Computed values

Al$_4$Nb$_5$C$_5$N$_4$ (R3m) / r²SCAN / mean atomic volume: 11.0 Å3/atom